First-principles data

The reaction O-H* + SiMe3(OMe) → O-SiMe3* + MeOH (first ligand exchange) on silanol-terminated SiO2(101) in the α-cristobalite structure, αOH = 4.9 OH/nm² (single silanols only) (periodic surface cell, 1.63 nm²) was studied in ωB97M-V//r2SCAN+rVV10 with a CCSD(T) cluster correction (remark: r2SCAN+rVV10 missed its lab check on barriers), where its energy barrier measured from the adsorbed state equals 1.33 eV, its energy of the transition state above the separated reactants equals 0.49 eV and its reverse reaction barrier relative to the adsorbed product state equals 1.77 eV.

Within r2SCAN+rVV10, the reaction Si-N + H2O → Si-OH + H-N of one molecule with one Si-N bond in SiOCN (amorphous, 11 at% H, model formula Si40O40N18C10H14) (mean value for 3 representative bonds) (remark: barely checked against measurements; the glass is a bond-switching model; probably about 0.2 eV too low, to judge by coupled cluster on molecules; at some sites the attacked bond doesn't fully break; at some sites a higher saddle may lie on the way) is found to have a barrier height from the molecule's lowest-energy configuration adjacent to the bond of 1.94 eV.

The reaction BuNH2 → C4H10N* + H* (by C-H scission, with the H going to the surface's N; BuNH2 = butylamine) on bare TiN(100) (1.16 nm² cell) was studied in rev-vdW-DF2//r2SCAN+rVV10 (remark: r2SCAN+rVV10 missed its lab check on barriers), where its reaction barrier from the adsorbed state equals 1.36 eV and its saddle-point energy relative to the isolated reactants equals 0.17 eV.

The reaction GeH4(g) → GeH3* + H* (dissociative adsorption; GeH3 goes to the Ge atom and H to the Si atom) at the two atoms of one dimer (bare Si and bare Ge) on clean Si(001)-2×1 (2.36 nm² cell) was studied in RPBE//r2SCAN+rVV10 (remark: r2SCAN+rVV10 missed its lab check on barriers), where its energy barrier measured from the adsorbed state equals 0.33 eV, its energy of the transition state above the separated reactants equals 0.39 eV, its activation energy for the back reaction equals 1.82 eV and its effective energy barrier (largest climb from any state to any later state on the path) equals 0.39 eV.